hydrogen-terminated 4H-SiC(0001) with one Si-H bond per top-layer Si atom, etch step (*C)3SiH + HCl(g) → (*C)2SiHCl + *CH (HCl breaking the Si-C back bond), lateral cell size: 0.98 nm²
functional: r2SCAN+rVV10
remark: on the hexagonally stacked one of this polytype's two terraces
bond length d_Si–Cl in the product for the bond formed in the reaction: 2.07 Å
bond length d_C–H in the product for the bond formed in the reaction: 1.08 Å

B19 MoRh, (111)-oriented single crystal, current direction [1-10], completely diffuse boundary scattering at the surfaces
functional: PBEsol + a Boltzmann size-effect model
remark: not checked against measurements; its bulk resistivity comes from a calculation that missed its lab check; the lattice has imaginary phonons at 295 K in one or more functionals
thin-film resistivity at 295 K and 5 nm thickness: 18.2 μΩ-cm
thin-film resistivity at 295 K and 10 nm thickness: 14.5 μΩ-cm
thin-film resistivity at 295 K and 20 nm thickness: 12.6 μΩ-cm

gaseous AsH(OH), name: hydrido(hydroxo)arsenic
functional: PBE0-D3(BJ)//ωB97X-D3(BJ)
remark: not checked against measurements
VIE: 8.49 eV
AIE: 8.39 eV
electron affinity at the fixed neutral geometry: 0.57 eV
adiabatic electron affinity Eea: 0.87 eV
first VDE of the corresponding monoanion: 1.10 eV

the reaction Al(CH3)2F* → Al(CH3)F* + CH3* on Al-terminated γ-TiAl(110)
functional: rev-vdW-DF2
remark: this method missed its lab check
transition-state energy relative to the adsorbed reactant: 0.06 eV
TS energy vs. gas-phase reactant: -1.33 eV

a-GaZnO (Ga:Zn = 1:2), H atom (neighbours Zn at 1.66 Å (which has 3 O), Zn at 1.68 Å (4 O); nearest O at 2.66 and 2.73 Å) at an O vacancy holding two H (charge 0; as two H on metals; the missing O was bonded to 2 Ga and 1 Zn; nearest metals Ga at 1.8 Å, Zn at 2.0 Å, Zn at 2.5 Å, Zn at 2.6 Å and Zn at 3.5 Å)
functional: r²SCAN
remark: such values missed their lab check, which had only other elements; a learned potential made the glass; includes a lasting rearrangement of the glass
nuclear quadrupole coupling constant C_Q of ²H: 0.055 MHz
η (EFG): 0.65

product complex for the gas-phase ligand-exchange reaction Al(CH₃)₂Cl + AlH₃ → AlH(CH₃)Cl + AlH₂(CH₃), singlet spin state
functional: ωB97X-D3(BJ)
Al–C separation for the bond that undergoes scission in the reaction: 3.85 Å
aluminum-carbon bond order from Mayer analysis for the bond that the reaction breaks: 0.00
Al–H separation for the bond that undergoes scission in the reaction: 1.75 Å
aluminum-hydrogen bond order from Mayer analysis for the bond that the reaction breaks: 0.46
r_Al–H (bond formed during the reaction): 1.73 Å
Al-H MBO (bond formed on reaction): 0.48

non-crystalline In–Ga–Zn oxide with [In]:[Ga]:[Zn] = 10:1:1, O atom (neighbours In at 2.08 Å (which has 5 O), In at 2.11 Å (6 O), In at 2.16 Å (6 O)), undefected host, quenched structure no. 2
functional: r2SCAN ΔSCF
remark: not checked against measurements; a learned potential made the glass
ΔEB(O 1s) with respect to the pristine-film O average: -0.65 eV

periclase (magnesium monoxide), Crᵢ center
functional: DD-RSH-CAM
remark: the guest may have taken a host atom's site
nearest-neighbour Cr–O distance, charge state +3: 1.91 Å

clean Ru(0001), reaction HfCpCl3 → C5H4Cl3Hf* + H* (by C-H scission; HfCpCl3 = trichloro(cyclopentadienyl)hafnium), 1.01 nm² periodic slab model
functional: rev-vdW-DF2//r2SCAN+rVV10
remark: not checked against measurements
reaction energy to the adsorbed products relative to the separated reactants (annealed surface): -2.51 eV

bare W(110), reaction HfCp(NMe2)3 → Hf(C5H5)(NMe2)2* + NMe2* (HfCp(NMe2)3 = (cyclopentadienyl)tris(dimethylamido)hafnium) at a full inhibitor layer of ethanol (bound by EtOH → C2H5O* + ½ H2; 6.7 per nm²), less one molecule per cell,, 1.48 nm² cell, gas at 10 Pa
functional: transition-state theory on optB88-vdW//r2SCAN+rVV10
remark: not checked against measurements; a higher saddle may lie on the way; an unconfirmed saddle; its electronic state is in doubt; the reference layer relaxed to a lower form; with estimated vibrations
log10 of the first-order rate constant for reaction of the adsorbed species, in s⁻¹, at 250 °C: -25.3

iridium(IV) oxide [No. 136], Ru solute, Δμi ≤ 0 and vacancy E_f ≥ 0 as the only bounds on the rich limits, no limits from other compounds
functional: PBEsol on r2SCAN geometries
remark: not checked against measurements
Q_int (equilibrium, Ir-rich, from the most stable site): 5.85 eV
Q_int (equilibrium, O-rich, from the most stable site): 8.50 eV

H-passivated GaN(0001), neutral C atom on N's site, 3/4 ML H, 1.05 nm² supercell
functional: HSE06-D3(BJ)//r2SCAN+rVV10
remark: r2SCAN+rVV10 missed its lab check; the polar slab has an unscreened field
E_seg(6→2), negative = favourable: -0.37 eV
E(layer 4) − E(layer 6): -0.11 eV